When the band of the skeletal bend at CH bonded to two C and Ru (mixed with the bend of CH bonded to two C and Ru; skeletal bend at Ru bonded to five C and two O; the higher in wavenumber of 2 such; one mode per cell) at the reacting site before the step O-Ru(EtCp)* + N2H4 → O-Ru(NHNH2)* + EtCpH (earlier: Ru(EtCp)(dmpd) binds at O-H and loses dmpd as Hdmpd; dmpd = 2,4-dimethylpentadienyl) on hydroxylated (101) face of α-cristobalite SiO$_{2}$ with 4.9 OH nm⁻² present as single silanols (cell area 1.6 nm²) is calculated with r2SCAN+rVV10 (remark: such values missed their lab check in r2SCAN+rVV10), the harmonic wavenumber is 824 cm-1.